## unsupported 6-cation-layer ZrO2 (001) slab cleaved from the monoclinic P21/c phase, (2×1) surface supercell, unpassivated, 1 Ba_Zr + 1 V_O per 54 Å², dopants in the top cation layer
one-shot HSE06 on r²SCAN+rVV10 orbitals and geometries results
remark: not checked against measurements
solution energy (taking up rock-salt BaO and giving off monoclinic ZrO2): -1.401 eV per Ba